YIr3 in R-3m | r2SCAN (remark: the crystal is unstable) | energy to give off solid Y 2.57 eV per Y atom